Calculated properties

Formula	Symmetry	System	Method	Remark	Surface formation energy [J/m2]
zirconium aluminum silicide Zr₂Al₅Si	P4̄m2, #115	(101) face	r2SCAN	-	1.6
Fe₇Co₂ intermetallic	P3̄m1, #164	(123̄3) face	r2SCAN	-	2.8
Si7As5	P2/m	(001) surface	r2SCAN	-	0.3
strontium magnesium silicide Sr₃Mg₆Si₅	P6₃/m, #176	(202̄3) face	r2SCAN	perhaps lowered by a distortion	0.9
Pt4SeS3	I-42m	(114) surface	r2SCAN	-	1.0
Si₅As₂	Cmcm, #63	(130) face	r2SCAN	-	1.0
zirconium titanium oxide Zr₃TiO₈	I4̄2m, #121	(001) face	r²SCAN+rVV10	-	1.5
BeB₇As₇Te	Pmm2, #25	(001) face	r2SCAN	-	0.8
Li₄Mo₃CrSi₄B₄P₁₆	R3m, #160	(011̄5) face, without spin polarization	r2SCAN	may be polar	1.2
Nb₂Ni intermetallic	I4/mcm, #140	(312) face, without spin polarization	r2SCAN	-	2.6
Co₇Pt₆ intermetallic	R3̄m, #166	(101̄1) face	r2SCAN	-	1.9
Bi4Au2O9	P-421c	(102) surface	r2SCAN	-	0.4
bismuth titanium oxide Bi₂Ti₂O₇	Ima2, #46	(100) face	r2SCAN	-	0.9
Zr6ReOs2	Cmcm	(331) surface	r2SCAN	-	2.1
TiNb₃Te₃I₅	R3m, #160	(0001) face	r²SCAN+rVV10	may be polar	0.5
Ta₂VRe₂ intermetallic	Cmcm, #63	(110) face	r2SCAN	-	3.5
protactinium osmium boride PaOs₃B	Pm3̄m, #221	(100) face	r2SCAN	-	2.7
mercury arsenide HgAs₂	Pna2₁, #33	(010) face	r2SCAN	-	0.4
yttrium bismuth telluride Y₂BiTe₃	P4̄m2, #115	(001) face	r²SCAN+rVV10	-	0.6
scandium beryllium silicide ScBeSi	P6₃/mmc, #194	(101̄3) face	r²SCAN+rVV10	-	2.0
AgHg₂GaSCl₃	P1̄, #2	(111̄) face	r2SCAN	-	0.1
rhombohedral BS	-	(0001) face	r²SCAN+rVV10	-	0.1
GeSiF6	C2/c	(100) surface	r²SCAN+rVV10	-	0.4
stannite Cu₂ZnSiS₄	-	(001) face	r2SCAN	-	0.5